Simulation summary

RPBE//r2SCAN+rVV10 predicts that the reaction CH3* + H* → CH4(g) (recombinative desorption) at neighbouring atoms of two dimers in one row (Ge-CH3 and Ge-H) on otherwise uncovered silicon (001) surface with 2×1 periodicity (2.36 nm² surface cell) (remark: not checked against measurements; the reference surface relaxed to a lower form) has an energy of reaction to the separated products of 0.04 eV, a surface reaction energy excluding product desorption of 0.12 eV and a ΔE_des of the gaseous product of -0.08 eV.

rev-vdW-DF2 gives the transfer of one H atom from adsorbed CH3C(CH2)CH2 to the Ru(0001) surface to leave adsorbed trimethylenemethane (TMM) (tmm: trimethylenemethane) (remark: not checked against measurements) an energy of reaction with all species adsorbed separately of -0.48 eV.

optB88-vdW//r2SCAN+rVV10 predicts that the reaction SiH3Me → SiH2Me* + H* (opening one of the surface's Si-Si bonds; SiH3Me = methylsilane) on Si(100)-(2×1):Cl with one Cl per dimer atom (1.18 nm² supercell) (remark: not checked against measurements) has an energy of the adsorbed products relative to the separated reactants of 0.66 eV.

optB88-vdW//rev-vdW-DF2 predicts that CH3C(O)CC(CH3)O* + O* → CH3C(O)CC(CH2)O* + OH* on Mo(110) (remark: not checked against measurements) has an energy of reaction with all species adsorbed separately of 0.96 eV.

rev-vdW-DF2 gives the reaction Rh(cyclo[CCH2CH2CHCHCH2CH2CH])(EtCp)* → Rh(EtCp)* + cyclo[CCH2CH2CHCHCH2CH2CH]* on Rh(211) (remark: this method puts whole depositions too far uphill) an energy of reaction with all species adsorbed separately of -1.44 eV.

RPBE//rev-vdW-DF2 predicts that the elementary step Ta(CH3)(NH3)Cl2(ad) → Ta(NH3)Cl2(ad) + CH3(ad) on ε-TaN(10-11) terminated by N atoms (remark: this method puts whole depositions too far uphill) has an energy of reaction with all species adsorbed separately of -0.76 eV.

r2SCAN+rVV10//rev-vdW-DF2 gives the reaction Co(acac)2* → Co(acac)* + acac* on Si-terminated CoSi2(111) (acac: acetylacetonate) (remark: this method puts whole depositions too far uphill; may be bound too weakly, as this method favours another spin) an energy of reaction with all species adsorbed separately of -0.56 eV.

rev-vdW-DF2 predicts that the reaction Ir(cyclo[C(CH2)CHCHCHCH])(chd)* → Ir(chd)* + cyclo[C(CH2)CHCHCHCH]* on Ir(211) (chd: 1,3-cyclohexadiene) (remark: this method puts whole depositions too far uphill; a pose with a barely broken bond is lower) has an energy of reaction with all species adsorbed separately of -0.75 eV.